Simulation summary

crystal, symmetry, system, method, remark, result, experiment
CoNi2Ta, I4/mmm, -, r2SCAN, -, shear modulus μ 102 GPa; Young's modulus 267 GPa, -
Ti3N, P6322, -, r2SCAN, -, magnetic moment 0.00 μB/atom, -
AgInSnSe2S2, Imma, (013) surface, r2SCAN, -, surface energy per unit area 0.40 J/m2, -
AgCsKNbS4, Fdd2, -, r²SCAN+rVV10, -, magnetic moment 0.00 μB/atom, -
GdHg8P15, P3m1, -, r²SCAN+rVV10, -, V/N 22.5 A^3/atom, -
BeGaAlGeN4, Pc, (210) surface, r2SCAN, -, surface energy per unit area 2.08 J/m2, -
BeMnHfO4, Pnma, -, r²SCAN+U, -, enthalpy of formation -3.00 eV per atom, -
Na4Se4Sn, P-421c, -, r²SCAN+rVV10, -, enthalpy of formation -1.09 eV per atom, -
Ge2MoO6, Pbcn, -, r²SCAN+U, -, magnetic moment 0.00 μB/atom, -
GaGdMg11O36Si11, Pm, -, r2SCAN, -, computed energy gap 5.15 eV, -
BiI5Sn, C2/m, -, r²SCAN+rVV10, -, magnetic moment 0.00 μB/atom, -
CaCd2MgS4(001) surface, Pc, -, r²SCAN+rVV10, -, surface energy per unit area 0.60 J/m2, -
LiMnPd2(331) surface, Fm-3m, -, r2SCAN, -, work function Φ 3.84 eV, -
BLiO5Te, Cc, -, DD-RSH-CAM with spin-orbit coupling, -, computed energy gap 6.14 eV, -
Os2P2Th, Pnma, elements: metals, r2SCAN, another defect is cheaper, lowest E_f (antisite pair) 7.19 eV, -
Cu11O12, C2/m, -, r²SCANh, -, V/N 10.6 A^3/atom, -
AlCuMg2S4, Pmn21, -, r2SCAN, -, ρ_calc 2.71 g/cm³; formation energy ΔE_cp relative to the most competing phases 26 meV per atom; cohesive energy per atom 4.14 eV per atom, -
HfMgN2, I41/amd, -, r2SCAN, -, enthalpy of formation -1.68 eV per atom, -
CuO, P21/c, -, r²SCAN+U+rVV10, -, enthalpy of formation -0.80 eV per atom, CuO (C2/c): formation enthalpy = -155.85 kJ/mol (298 K)
BaBeF3H, Pnma, -, r2SCAN, -, V/N 13.6 A^3/atom, -
LuPa3N4, R-3m, (01-15) surface, r2SCAN, -, surface energy per unit area 1.84 J/m2, -
BeSiP2, I-42d, start: r²SCAN, G₀W₀@r²SCAN, -, smallest direct energy gap from single-shot GW with r²SCAN orbitals and eigenvalues 2.22 eV; difference between the direct and fundamental band gaps (G0W0 from r2SCAN) 0.00 eV, -
Ba4InIr3Ni2, P2/m, -, r2SCAN, -, V/N 31.1 A^3/atom, -
O6TeTlV, P-31c, -, r2SCAN, -, V/N 15.5 A^3/atom, -
Br4RuSc3(101) surface, Pnma, -, r2SCAN, -, work function Φ 4.33 eV, -
Co8Mn(211) surface, I4/mmm, -, r2SCAN, -, surface energy per unit area 2.58 J/m2, -
Ba4Cu3F4NaS4(110) surface, P-42m, -, r2SCAN, -, surface energy per unit area 0.68 J/m2, -
Li2Au3, P4132, -, r2SCAN, -, ρ_calc 12.86 g/cm³; formation energy ΔE_cp relative to the most competing phases 88 meV per atom; cohesive energy per atom 3.07 eV per atom; DOS(E_F) 0.31 per eV per atom, -
Ba3Cu2Ge2Li4S12Si, C2, P at the S position, "r²SCAN, against HSE06's band edges", -, donor level below the CBM 2.72 eV; acceptor charge transition level referenced to the VBM 1.53 eV; distance of the deepest charge transition level from the closer band edge 1.53 eV; classical barrier for nonradiative carrier capture 1.34 eV, -
Ni4PPt2(112) surface, P4/mmm, slab: large, r2SCAN, -, E_ads of H2O (r2SCAN) -0.60 eV; E_ads of NH3 (r2SCAN) -1.13 eV; ΔE_ad(H2O) − ΔE_ad(NH3) from DFT with r²SCAN 0.52 eV, -
Au3PdY2, P4mm, -, LDA, -, magnetic moment 0.00 μB/atom, -
CGaGeTi2(10-1) surface, P21/m, -, r2SCAN, -, surface energy per unit area 1.38 J/m2, -